Simulation summary

ordered Bi2Sn0.5Si0.5O5 (No. 8) | SevenNet-0+D3(BJ) (machine-learned potential) (remark: doubtful: the cell and its end members may not have kept one structure) | enthalpy of mixing ΔH_mix from the Cmc21 end members Bi2SiO5 and Bi2SnO5 4.839 meV/atom